1. CdAl4O7 (space group C2/c), (111) surface, ending in Cd over Al, from the bulk band edges: r2SCAN electron affinity 4.07 eV
2. La2S3 (space group Pnma), (100) surface, ending in S over S and LaS, from the bulk band edges: HSE06 electron affinity 4.67 eV
3. 6H-Ba3CoSb2O9, (0001) slab, top layer half a plane of Co, then BaO3, from the bulk band edges: r2SCAN+U electron affinity 2.04 eV
4. Sr2Ca2As2O (space group No. 139), (110) slab, top layer half a plane of Ca, then Sr2As2O, from the bulk band edges: HSE06 electron affinity 0.91 eV
5. Na3InCl6 (space group P-31c), (10-10) surface, ending in half a plane of Na over 2 Cl, from the bulk band edges: r2SCAN+rVV10 electron affinity 2.86 eV
6. MoO(PO4) (space group P4/n), (001) surface, ending in O over Mo and 4 O, from the bulk band edges: HSE06 electron affinity 4.93 eV
7. Na3NbS4 (space group No. 43), (100) slab, top layer half a plane of S, then S, S, NaS, Na, NaNb, NaNb, Na, NaS, S, S, S, 2 S, S, Na, Nb, Na4S2, Nb, Na, S, 2 S, S, S, S, NaS, Na, NaNb, NaNb, Na, NaS, S, S, S, 2 S and S, from the bulk band edges: HSE06 electron affinity 3.76 eV
8. La2Zr2O7 (space group No. 12), (110) slab, top layer O, then O and La, from the bulk band edges: HSE06 electron affinity 1.76 eV
9. ordered CdGeAs1.5P0.5 (space group No. 5), (11-1) slab, top layer P, then CdGe, from the bulk band edges: HSE06 electron affinity 4.37 eV
10. Zn4O3S (space group No. 121), (001) slab, top layer half a plane of Zn, then 2 O, from the bulk band edges: r2SCAN electron affinity 4.18 eV
11. K2PbNi(NO2)6 (space group Fm-3), (110) surface, ending in O over 2 O, 2 N, O and 2 O, from the bulk band edges: HSE06 electron affinity 4.36 eV
12. NaAl5Ti2O12 (space group No. 55), (010) slab, top layer half a plane of NaAl, then O, from the bulk band edges: HSE06 electron affinity 2.40 eV